| Formula | Symmetry | System | Method | Result |
|---|---|---|---|---|
| Na2SrPbBr6 | R3 | - | HSE06 | calculated direct gap Eg,dir 4.859 eV |
| tetragonal magnesium indium telluride | P-42m | - | MS2 | average volume per atom 35.2 Å^3/atom |
| orthorhombic NbVAl | Imma | - | PET-OMat-S (machine-learned potential) | bulk modulus 154 GPa |
| triclinic Na2LiInBr2Cl4 | P1 | -1.6% uniaxial strain parallel to [100] | PBEsol | lowest optical phonon frequency at Γ (imaginary shown as negative) 50.20 cm^-1; average high-frequency dielectric constant 2.914; directionally averaged long-wavelength refractive index 1.707 |
| monoclinic In3GaSb4Se4 | Cm | - | HSE06+D3(BJ) | harmonic mean of the directional hole effective masses 0.613 m_e; polycrystalline shear modulus in the Voigt-Reuss-Hill approximation 13.90 GPa; VRH-averaged elastic modulus E 35.40 GPa; largest normal-mode wavenumber at the simulation cell's Brillouin-zone center 248.3 cm^-1; E_mix (ref. InSbSe and GaSbSe, both Pm) 5.898 meV/atom; Poisson's ratio (Voigt–Reuss–Hill average) 0.273 |
| CaMgIn2 | Fm-3m | - | LDA | E_form -0.40 eV per atom |
| hexagonal W4SiC2P | P-6m2 | keeping the Nb4SiC2P lattice | AM05 | calculated energy gap 0.00 eV |
| triclinic AgGeSiP3 | P1 | - | SevenNet-0 (machine-learned potential) | average volume per atom 21.0 Å^3/atom |
| hexagonal perovskite barium nickelate | - | (10-10)-plane biaxial strain: -1.5% | r2SCAN | E_strain 4.459 meV/atom; mean in-plane stress (negative in compression) -3.690 GPa |
| cubic Ni3In | Pm-3m | -1.2% uniaxial strain parallel to [001] | r2SCAN | density of states within about 0.2 eV of the Fermi energy 0.690 states/eV per atom; mean carrier speed at the Fermi energy 2.950 10⁵ m/s; spin polarization near the Fermi level -64.18 %; maximum site-projected spin moment 0.364 μB; E_strain 0.650 meV/atom; σ (uniaxial, tension positive) -1.376 GPa |
| tetragonal CsRbGeBr4 | I4mm | (110)-plane biaxial strain: +2%, cell clamped out of plane | r2SCAN+D3(BJ)-ATM | lowest optical phonon frequency at Γ (imaginary shown as negative) -73.79 cm^-1; average high-frequency dielectric constant 4.471; directionally averaged long-wavelength refractive index 2.115 |
| tetragonal Li2BeZnSb2 | P-4m2 | - | PBEsol | elastic stiffness c13 33.47 GPa; elastic stiffness c33 84.78 GPa; elastic stiffness c44 34.95 GPa; Poisson's ratio (Voigt–Reuss–Hill average) 0.244; longitudinal sound velocity vl (polycrystalline) 4.417 km s⁻¹; vt (polycrystal) 2.570 km s⁻¹ |